Simulation summary

Ba10CaLa in I4/mmm, no. 139 by DFT-HSE06 -> density of states within about 0.4 eV of the Fermi level 1.222 states/eV per atom, shear modulus (Hill average) 4.80 GPa, Young's modulus (Hill average) 12.13 GPa, highest zone-centre vibration of the computed cell 107.0 cm⁻¹, Poisson's ratio (Hill average) 0.262, longitudinal speed of sound in a polycrystal 2.071 km/s
V2Sn in I4/mmm, no. 139 by GAM -> density of states within about 0.2 eV of the Fermi level 0.721 states/eV per atom, mean Fermi velocity 3.255 10⁵ m/s
wurtzite BeO in P63mc, -2.25% uniaxial strain along [0001] by PET-OMAD-S (machine-learned potential) -> mean lattice thermal conductivity at 300 K 344.9 W/(m K), lattice thermal conductivity across the c axis at 300 K 341.3 W/(m K), lattice thermal conductivity along the c axis at 300 K 352.1 W/(m K), mean lattice thermal conductivity at 300 K with a single isotope of each element 351.2 W/(m K); vs observed: unstrained BeO (P63mc): thermal conductivity = 272 W/(m K) (300 K, 99.5% BeO), thermal conductivity = 2.2 W/(cm K) (ceramic, 99.5% BeO); unstrained BeO (bromellite, P63mc): thermal conductivity = 370 W/(m K) (in the basal plane)
MnPt5 in P2/m, no. 10 by DFT-r2SCAN -> density of states within about 0.4 eV of the Fermi level 0.779 states/eV per atom, spin polarisation near the Fermi level 14.36 %, highest zone-centre vibration of the computed cell 223.5 cm⁻¹, largest spin moment on one atom 4.163 μB
ZnRuGa in Pmmm by SOGGA -> volume 16 Å³/atom
B3N2As in I-4m2, no. 119, [110] axis strained uniaxially by +1.5% by DFT-r2SCAN -> volume 8 Å³/atom
Fe3PbSi2 in P-6m2, no. 187 by MACE-MPA-0 (machine-learned potential) -> shear modulus (Hill average) 43.73 GPa, Young's modulus (Hill average) 118.0 GPa, elastic constant C11 229.7 GPa, elastic constant C12 118.6 GPa, elastic constant C13 62.71 GPa, elastic constant C33 226.9 GPa
cubic spinel Zn2GeO4 by DFT (LDA) (remark: doubtful: it includes the strain energy of another functional's geometry) -> energy of formation -1.8 eV/atom
Zn2GaAl2 in I4/mmm, no. 139 by PET-MAD-S 1.6 (machine-learned potential) -> elastic constant C44 1.12 GPa, Poisson's ratio (Hill average) 0.433
Rb2NaMgF6 in Fm-3m, no. 225 by DFT-HSE06 -> lowest optical phonon at the zone centre (negative if imaginary) 80.02 cm⁻¹
Hf2Sn in I4/mmm by DFT-r2SCAN -> energy of formation -0.3 eV/atom
KNa2SbO4 in I-42m by r2SCAN+D3(BJ) -> mean electron mass 0.47 m_e
AgCuGa2S2Te2 in C2, no. 5 by DFT-HSE06 -> volume 25 Å³/atom
InCrO2 in R-3m, no. 166 by PBEsol+SOC -> calculated band gap 0.0 eV
CaAgP in P63/mmc, no. 194 by evGW@r2SCAN -> calculated smallest direct gap 0.893 eV
AgAlSe2 in P3m1, no. 156, -1% (0001) biaxial strain by DFT-r2SCAN -> energy relative to the unstrained cell 1.873 meV/atom, mean in-plane stress, positive in tension -1.382 GPa
AlBP2 in P3m1, no. 156, 1.5 GPa by DFT (LDA) -> volume 15 Å³/atom
Cd5ZnS6 in P3m1 by B3LYP+SOC -> calculated smallest direct gap 2.424 eV
In4SSeTe4 in Pm, on the lattice of Sb4SSeTe4 by HSE06+D3(BJ) -> calculated smallest direct gap 0.582 eV
TiRu3 in Pm-3m, no. 221 by DFT-r2SCAN (remark: without LO-TO splitting) -> top optical phonon 232 cm-1
Al2Ge in P63/mmc by rVV10 -> density of states within about 0.2 eV of the Fermi level 0.280 states/eV per atom
NbPtAg4 in F-43m, no. 216 by AM05 -> volume 17 Å³/atom
SrPbCl4 in P4/mmm, no. 123, same cell size and shape as BaPbCl4 by DFT-HSE06 -> calculated smallest direct gap 4.861 eV
Ga4TeS3 in P3m1 by r2SCAN+D3(BJ) -> volume 24 Å³/atom